[PBE+D3(BJ)] wurtzite SeZn: bulk elastic modulus = 63 GPa; vs observed: SeZn (zincblende, F-43m): bulk modulus = 62 GPa (ultrasonic)
[LDA] KTlI2 [P-3m1]: bulk elastic modulus = 19 GPa
[PET-MAD-S 1.6 (machine-learned potential)] Pb2SSe [P2/m, No. 10]: bulk elastic modulus = 52 GPa
[PET-OMAD-S (machine-learned potential)] Ge3Sb4 [P63/m, No. 176]: bulk elastic modulus = 29 GPa